Calculated properties

Task: estimate the HSE06 on r²SCAN geometries result for an O atom (bonded to 1 In, 1 Ga and 1 Zn at 1.81 to 2.10 Å) in glassy InGaZnO4 (sample 5, generated by quenching, no defect introduced) (remark: such values missed their lab check; a learned potential made the glass).
Answer: nuclear quadrupole coupling constant C_Q of ¹⁷O 6.02 MHz